DFT results

## Cs2O2Pb (P-1), (011) surface plane
band alignment in G0W0 (on r2SCAN's bands) results
ionisation energy by G0W0: 4.09 eV
electron affinity by G0W0 at the most stable face: 0.70 eV

## As3Ge3Rb (Pnma), (001) surface plane
band alignment in G0W0 (on r2SCAN's bands) results
ionisation energy by G0W0: 3.22 eV
electron affinity by G0W0 at the most stable face: 1.86 eV